At the r2SCAN+rVV10 level, a free-standing (111) film of 6 cation layers cut from monoclinic (P21/c) Hf0.5Zr0.5O2 (Hf and Zr in alternate planes, bare) (remark: not checked against measurements) shows a surface stress fxx (x along the 7.29 Å cell edge, tensile > 0) of 4.65 N/m, a τ⊥ (surface stress normal to the 7.29 Å cell edge, tension positive) of 1.93 N/m and a magnitude of the surface shear stress along the 7.29 Å cell edge of 1.40 N/m.